Simulation summary

We ran r²SCAN molecular dynamics on the recoil ejection of GeF from the surface of initially clean asymmetric-dimer Ge(100)-p(2×2) with F added to a coverage of 3.1 × 10¹⁴ atoms/cm² (1.28 nm² cell, 0 K, one simulation of a 5.666 eV kick along the outward normal to the whole GeF unit, which is anchored by 3 Ge-Ge bonds and whose Ge sits 1.67 Å below the top atom) and found that its magnetic moment within the GeF's atomic spheres (at 174.07 fs) is 0.24 μB and its magnetic moment within the GeF's atomic spheres (at 219.84 fs) is 0.31 μB.